DFT results

At the r2SCAN level, ZnO doped with lithium (10^15 cm⁻³) and silicon (10^16 cm⁻³) at a growth temperature of 800 °C and an anion share of 1 shows a Fermi level position at 300 K of 0.392 eV, an acceptor ionization energy of 0.234 eV, a log₁₀ of the solubility C_sol in cm⁻³ of 17.93 and a chemical-potential supersaturation of 0.782 eV.